Computed values

Compound & Symmetry & Theory & B0 [GPa] \\
\hline
D022-TiGa3 & - & r²SCAN & 113 \\
Sc6O4Se5 & C2/m, No. 12 & r²SCAN+rVV10 & 93 \\
LiNb3SbBr3Cl4 & P3m1, No. 156 & r²SCAN+rVV10 & 25 \\
CaGa2Si2As2 & R-3m, No. 166 & r²SCAN+rVV10 & 73 \\
CoAl5(BO3)6 & P321, No. 150 & r²SCAN & 229 \\
Ru4Pd2Ag7Zn2Ge2Si & P4/mmm & PBEsol & 161 \\
BaCu6O4 & Pnna, No. 52 & r²SCAN+U & 66 \\
rhodium ditelluride (RhTe2) & P-3m1, No. 164 & LDA & 72 \\